At the RPBE + harmonic transition-state theory on rescaled rev-vdW-DF2 geometries and vibrations level, B out-diffusion at the Al-terminated γ-TiAl(110) surface (indices of the four-atom cell, 1.5 B atoms/nm², from its most stable site up to 2.15 Å deep to that on the surface) (remark: not checked against measurements) shows a log10 k (k in s⁻¹) at 200 °C of -5.2, a log10 k (k in s⁻¹) at 300 °C of -2.0 and a log10 k (k in s⁻¹) at 400 °C of 0.3.

At the r2SCAN-D4/SMD//B3LYP-D4 with no outer waters level, the aqueous conversion of [WO2(C7H4O3)(OH)2]²⁻ (distorted octahedral, singlet, ligand bound by 1 carboxyl O and 1 phenolic O) to [WO3(C7H4O3)]²⁻ (trigonal bipyramidal, singlet, ligand bound by 1 carboxyl O and 1 phenolic O) (balanced by liquid water; ligand, in any protonation state: salicylate) (remark: not checked against measurements) shows a standard Gibbs free energy change at 25 °C of 7.3 kJ mol⁻¹.

At the r2SCAN+rVV10 level, a Pca2_1 Hf0.5Zr0.5O2(111) ferroelectric capacitor with Rh(111) electrodes under short-circuit boundary conditions (6 cation planes thick, ordered alloy, fcc Rh strained to fit the film, abrupt single-domain model, polarization counted from cubic fluorite, with 1/2 H added for each outermost cation at its top interface, polarized toward the top interface, planes counted from the interface that the polarization points away from) (remark: not checked against measurements) shows a layer-projected DOS at the Fermi energy, cation layer 1 of 0.046 per eV per cation, a layer-projected DOS at the Fermi energy, cation layer 2 of 0.0027 per eV per cation, a layer-projected DOS at the Fermi energy, cation layer 3 of 0.00013 per eV per cation, a layer-projected DOS at the Fermi energy, cation layer 4 of 0.00016 per eV per cation, a layer-projected DOS at the Fermi energy, cation layer 5 of 0.0029 per eV per cation and a layer-projected DOS at the Fermi energy, cation layer 6 of 0.053 per eV per cation.

According to LAK on r2SCAN geometries, an O atom (bonded to 3 Ga at 1.81 to 1.99 Å) in In-Ga-O in the amorphous phase (In:Ga at. ratio 1:2) (non-defective cell, melt-quench realization 6) (remark: such values missed their lab check; a learned potential made the glass) has a nuclear quadrupole coupling constant C_Q of ¹⁷O of 2.92 MHz.

At the rev-vdW-DF2 level, CH3CH(CH3)OH adsorbed on the MeCp-precovered Ru(0001) surface (1.9 MeCp/nm²) (A = 1.59 nm²) (remark: this method missed its lab check on clean surfaces; the clean surface's cell may differ in width) shows a shift in adsorption energy vs. the clean surface (positive if weaker) of 0.11 eV.

According to r2SCAN, an O atom (neighbours Ga at 1.84 Å (which has 4 O), Zn at 1.92 Å (5 O), Zn at 2.02 Å (4 O), Zn at 2.18 Å (4 O)) in Ga-Zn-O in the amorphous phase (Ga:Zn at. ratio 2:1) (non-defective cell, melt-quench realization 6) (remark: not checked against measurements; a learned potential made the glass) has an initial-state O 1s core-level shift (CLS) from the mean O binding energy in the defect-free film of -0.17 eV.

According to HSE06, H_i-Hf_Al in 2H-AlN (charge -1, spin 1/2, about C1 symmetry, nucleus: Al with 4 N at 1.88 to 1.95 Å, 3.01 Å from the atom with the most spin) has a quadrupole coupling constant CQ(²⁷Al) of -2.64 MHz, an EFG asymmetry (Vxx − Vyy)/Vzz of 0.25, an integrated spin magnetization in the atom's Voronoi volume of 0.140 electrons, a s-projected spin magnetization within the atom's PAW sphere of 0.001 electrons, a p-orbital spin population in the atom's PAW sphere of 0.017 electrons and a d-orbital spin population in the atom's PAW sphere of 0.016 electrons.

According to HSE06 on r2SCAN geometries, an H atom (of a hydroxyl; nearest O at 0.975 and 2.20 Å; its O has Zn at 1.94 Å (which has 4 O), Zn at 2.02 Å (4 O), Zn at 2.12 Å (4 O)) at an O vacancy holding two H (charge +2; as one H on metal and a hydroxyl; the missing O was bonded to 1 Ga and 3 Zn; nearest metals Ga at 1.7 Å, Zn at 2.1 Å, Zn at 2.1 Å, Zn at 2.3 Å and Zn at 3.4 Å) in Ga-Zn-O in the amorphous phase (Ga:Zn at. ratio 1:5) (remark: such values missed their lab check, which had only other elements; a learned potential made the glass) has a quadrupolar coupling C_Q(²H) of 0.270 MHz and an electric-field-gradient (EFG) asymmetry η of 0.04.